First-principles data

PBEsol ΔSCF on r2SCAN+rVV10 geometries gives a surface Ru atom (bonded to 6 Al and 4 Ru, and to F of the adsorbate; level with the adsorbate-free surface's top heavy atom) beside reacted XeF2 (split into Xe (on Ru), F (on Al) and F (on Al and Ru)) on clean RuAl(110) (coverage = 1.00/nm2) (remark: its lab check passed, but had no case like this; other products may be lower) a ΔEB(Ru 3d5/2) relative to the substrate line of -0.12 eV.